Computed values

adlayer of atomic N on Mo/N-terminated β-Mo2N(001), 1.08 nm² cell by optB88-vdW//rev-vdW-DF2 (remark: not checked against measurements) => integral formation energy per adsorbate at 16.7 nm⁻², referred to gaseous N2 -0.35 eV
N site occupied by O in a stack of amorphous SiO2 between two TaN(001) contacts with an extra 4.0 O per nm², in the electrode's outer plane at interface 1, at a site bonded to 5 Ta, 8.0×10¹³ per cm² by PBEsol (remark: one site in one model; only its sign was checked against measurements) => ΔSBH for electrons (positive = increase in effective work function) -0.04 eV
polar dissociation of an isolated CF3CF2CH3 molecule to CH3CF2CF2⁺ and F⁻ by electron impact, parent molecule: 1,1,1,2,2-pentafluoropropane by B2GP-PLYP-D3(BJ)//ωB97X-D3(BJ) (remark: not checked against measurements) => thermochemical threshold Eth(0 K) 10.50 eV
MoI3(ads) → MoI2(ads) + I(ads) on the Mo(110) surface by harmonic transition-state theory on optB88-vdW//rev-vdW-DF2 (remark: the same calculation in rev-vdW-DF2 missed its lab check on barriers; a bond is so stretched that an adsorbate may be little more than its pieces; the barrier may be too low, as DFT didn't follow the whole path) => lg(k_fwd/s⁻¹) at 200 °C 11.3, lg(k_fwd/s⁻¹) at 300 °C 11.5, lg(k_fwd/s⁻¹) at 400 °C 11.7, log10(k_rev/s⁻¹) at 300 °C, per site at unit coverages 8.2
gaseous GaF3, name: gallium trifluoride by PBE0-D3(BJ)//ωB97X-D3(BJ) (remark: not checked against measurements) => AIE 13.65 eV, vertical first electron affinity 0.77 eV, adiabatic electron affinity (EA_a) 1.88 eV, VDE of the anion 3.23 eV
am-Ga2O3, O atom (of a hydroxyl; neighbours Ga at 1.84 Å (which has 4 O), Ga at 2.10 Å (5 O); H at 1.003 Å; 1.0 Å from the defect) at interstitial H (charge -1; as a hydroxyl; nearest metals Ga at 2.5 Å, Ga at 2.5 Å, Ga at 2.8 Å, Ga at 3.0 Å and Ga at 3.0 Å) by HSE06 on r²SCAN geometries (remark: such values missed their lab check; a learned potential made the glass; metals trap two of the electrons, and in HSE06 such forms are almost never as stable as charge +1; includes a lasting rearrangement of the glass) => electric quadrupole coupling constant C_Q of the O-17 nucleus 6.41 MHz, quadrupolar asymmetry parameter ηQ 0.60
Cu(111)/wz-Al0.75Y0.25N(0001)/Cu(111) heterostructure under short-circuit conditions, 8 cation planes thick, ordered alloy with zigzag chains of the rarer cation, fcc Cu strained to fit the film, abrupt single-domain model by r²SCAN+rVV10 (remark: the same calculation in HSE06 missed its lab check) => n-type Schottky barrier with polarisation pointing away from the interface 1.53 eV, electron barrier Φe at the interface with positive bound polarization charge 1.64 eV, hole barrier height for polarization directed away from the interface 1.76 eV, hole barrier Φh at the interface with positive bound polarization charge 1.65 eV
bixbyite In2O3, H replacing O, charge +1, no free-carrier scattering by PBEsol (partly with r²SCAN force constants) + T-matrix and Boltzmann transport (remark: the same calculation in r2SCAN missed its lab check on dopants that give free carriers; the defect's scattering is probably a little low; rough, as an atom is too loosely held to be harmonic) => defect concentration for a 10% reduction in lattice thermal conductivity at room temperature 3.1e+19 per cm³, defect concentration for a 50% reduction in lattice thermal conductivity at room temperature 6e+20 per cm³
fcc Ni, Cu–vacancy pair moving on the Ni sublattice, path: the lowest for long-range travel by RPBE (remark: a rival form or path lies close; this method missed its lab check) => migration energy Em at ΔV/V0 = -1.5% (hydrostatic) 1.106 eV, migration energy Em at ΔV/V0 = +1.5% (hydrostatic) 1.043 eV, activation energy for migration in the most favorable orientation, (111) biaxial strain of -2% 1.112 eV, activation energy for migration in the most favorable orientation, (111) biaxial strain of +2% 1.012 eV, migration energy at -1% strain under uniaxial stress along [100], most favorable orientation 1.039 eV, migration energy at +1% strain under uniaxial stress along [100], most favorable orientation 1.002 eV
slab model of the orthorhombic Pca21 ZrO2 (001) surface (free-standing, 8 cation layers), polar axis c, bare, faces named by its polarization as cut by PBEsol on r²SCAN+rVV10 geometries (remark: not checked against measurements) => parent-crystal ΔE vs. bulk monoclinic (P21/c) 52.3 meV per cation
hexagonal Ru in P6_3/mmc, (0001) cleavage through a layer of substitutional Al on Ru sites, 3.95 Al per nm² or 1 per 4 primitive cells of the plane, neutral cell, cut between atomic planes 2.13 Å apart by r²SCAN+rVV10 on r²SCAN geometries (remark: not checked against measurements) => rigid ΔW_sep per Al atom (doped minus pure crystal) -1.03 eV, σ_max of the rigid traction–separation curve (estimated at the r²SCAN peak position) 38.3 GPa, relative change in maximum cleavage stress with respect to the pristine crystal, estimated at the separation where the r²SCAN traction peaks -8.7 %
α-Al2O3 in R-3c, complex of an O interstitial and an O interstitial, charge -2, atom: Al with 5 O at 1.79 to 1.88 Å, 1.8 Å from the defect by PBEsol ΔSCF on r²SCAN geometries (remark: such values missed their lab check, which had only other elements) => Al 2p XPS chemical shift relative to the defect-free host -0.78 eV
clean Ge(001)-2×1, strained by −3.0% in its plane, reaction SiHCl3(g) → SiHCl2* + Cl* (dissociative adsorption; the two halves go to the two atoms of one dimer) at whichever two nearby dimer atoms give the lowest path (bare Ge and bare Ge), 2.41 nm² cell by RPBE//r²SCAN+rVV10 (remark: not checked against measurements) => adsorption energy before reaction (negative if bound) 0.18 eV, ΔE_rxn from the separated reactants to the product -0.58 eV
amorphous InGaZnO4 of low density (4.75 g/cm³), O atom (neighbours Ga at 1.80 Å (which has 3 O), Zn at 1.89 Å (4 O), Zn at 1.96 Å (4 O); 2.88 Å from the defect) at an O vacancy holding one H (charge 0; as H on metal; the missing O was bonded to 1 Ga and 3 Zn; nearest metals Ga at 1.6 Å, Zn at 1.8 Å, Zn at 2.2 Å, Zn at 3.7 Å and Zn at 3.8 Å) by r2SCAN (remark: a learned potential made the glass; this form is never the stable one in HSE06) => s-like net spin within the atom's PAW radius 0.007 electrons, np↑ − np↓ within the atomic PAW sphere 0.080 electrons
pair of neutral Ca and Tl atoms in vacuum, lowest electronic state found, spin-unrestricted by scalar-relativistic PBE0 (remark: unlike r2SCAN's) => excess of α over β electrons at an interatomic distance of 2.6 Å 1
gaseous Co(MeCp)(CO)2, name: dicarbonyl(methylcyclopentadienyl)cobalt by B2GP-PLYP-D3(BJ)//ωB97X-D3(BJ) (remark: the double hybrid and the other functionals disagree; an electronic state is unsure) => vertical IE 8.29 eV